Simulation summary

Compound; Symmetry; Functional; Result
MgAg₂Au₂; No. 12; DFT (r2SCAN); "imaginary part of the interband dielectric function at 3 eV 4.9; imaginary part of the interband dielectric function at 5 eV 3.9"
Ag2NbV2S6; P-1; DFT (r2SCAN); magnetic moment 0.0 μB per atom
RaAm(PO4)2; C2/c; DFT (r2SCAN); "principal component of the electric field gradient at the radium site -19.6 ×10²¹ V/m²; η of the EFG at Ra 0.63; principal component of the electric field gradient at the phosphorus site -0.95 ×10²¹ V/m²; η of the EFG at P 0.49"
Fr₂CuMoCl₆; No. 225; r²SCAN+U+rVV10; formation energy from the elements -1.6 eV/atom
Fr₂TlYCl₆; No. 225; r²SCAN+rVV10 shifted to the HSE06 gap; "n(0) 1.74; high-frequency relative permittivity 3.04; index of refraction at 589 nm 1.78; Abbe value 33; threshold energy for direct absorption of 1 per micrometer 5.14 eV; theoretical E_onset − E_g 0.10 eV"
Li5Tl2; R-3m; DFT (r2SCAN); "CIE L* 82; CIE 1976 a* coordinate 1; CIE b* 25; CIELAB chroma C* 25"
zircon-type ErVO₄; -; DFT (r2SCAN); "number of 5d electrons per erbium atom in filled states 1.1; barycentre of the filled part of the Er 5d band referenced to the valence band edge E_v -2.65 eV; number of 3d electrons per vanadium atom in filled states 2.9; barycentre of the filled part of the V 3d band referenced to the valence band edge E_v -3.05 eV; number of 2p electrons per oxygen atom in filled states 4.8; barycentre of the filled part of the O 2p band referenced to the valence band edge E_v -1.98 eV"
Tl₃Mn₂SnF₉; No. 164; r²SCAN+U shifted to the HSE06 gap; "refractive index perpendicular to the c axis at 589 nm 1.91; real part of the refractive index for E ∥ c at 589 nm 1.89"
Sr2MnNpSe5; Cmc21; r²SCAN+rVV10; "E_VBM − E_VBM(opposite spin) 0.94 eV; opposite-spin conduction band edge above the CBM 0.83 eV"
C₁₆H₂₀Mo₆N₆NiO₂₂; No. 2; r²SCAN+rVV10; "energy above the convex hull 152 meV atom⁻¹; cohesive energy 5.14 eV/atom; D_calc 2.95 g/cm^3"
Na₃Rh₂VSe₆; No. 12; hybrid DFT (HSE06); theoretical VBM–CBM gap 1.6 eV
K₂RuOF₄; No. 55; DFT (r2SCAN); formation energy from the elements -2.4 eV/atom
Sr₂CuIn₈; No. 123; DFT (r2SCAN); "Sr 4d projected DOS at the Fermi level (states/eV per Sr atom) 0.55; Cu 3d projected DOS at the Fermi level (states/eV per Cu atom) 0.15; In 5s projected DOS at the Fermi level (states/eV per In atom) 0.10; In 5p projected DOS at the Fermi level (states/eV per In atom) 0.43"
Y₆AgSe₅; No. 12; DFT (r2SCAN); V/N 24 Å³ per atom
BaPtAg; No. 187; DFT (r2SCAN); "number of 5p electrons per barium atom in filled states 6.0; band center ε_5p − E_F of occupied Ba states -13.44 eV; number of 5d electrons per platinum atom in filled states 9.5; band center ε_5d − E_F of occupied Pt states -2.07 eV; number of 4d electrons per silver atom in filled states 9.9; band center ε_4d − E_F of occupied Ag states -4.77 eV"
SrScAs; No. 139; r²SCAN+rVV10; "reflection dip wavelength λ_dip 650 nm; minimum reflectance of the dip 21 %"
C₄H₁₁NO₂; No. 14; r²SCAN+rVV10; "effective mass of holes at 16° to the c-axis 1.2 m0; hole effective mass along b 2.5 m0; m_h at 16° to the (100) plane normal 2.6 m0"
TlCaTaS₄; No. 11; r²SCAN+rVV10; "energy above the convex hull 70 meV atom⁻¹; cohesive energy 4.93 eV/atom; D_calc 4.89 g/cm^3; E_form (SOC) -1.298 eV/atom"
NaLaSiS₄; No. 4; DFT (r2SCAN); "principal component of the electric field gradient at the sodium site 0.40 ×10²¹ V/m²; η of the EFG at Na 0.22; absolute value of eQV_zz/h at the sodium nucleus 1.01 MHz; highest Na NQR frequency 0.512 MHz; principal component of the electric field gradient at the lanthanum site -6.90 ×10²¹ V/m²; η of the EFG at La 0.68"
Hf₂Zr₄In₃C₃; No. 15; DFT (r2SCAN); "average Hf Bader charge 1.61 e; average Zr Bader charge 1.60 e; average In Bader charge -0.94 e; average C Bader charge -2.26 e"
Sr₂BrCl₃; No. 38; r²SCAN+rVV10; "average Sr Bader charge 1.63 e; average Br Bader charge -0.80 e; average Cl Bader charge -0.82 e"
Y₃IrPd₂Sn₃; No. 189; DFT (r2SCAN); "average Y Bader charge 1.70 e; average Ir Bader charge -1.61 e; average Pd Bader charge -1.49 e; average Sn Bader charge -0.17 e"
Ba₂Ti₅O₉; No. 25; r²SCAN+U shifted to the HSE06 gap; "n(0) 3.48; high-frequency relative permittivity 12.1; index of refraction at 589 nm 2.06; Δn (long-wavelength limit) 0.424; birefringence Δn at 589 nm 0.873; threshold energy for direct absorption of 1 per micrometer 0.65 eV"
NaMn₂CrCl₈; No. 10; hybrid DFT (HSE06); theoretical VBM–CBM gap 2.4 eV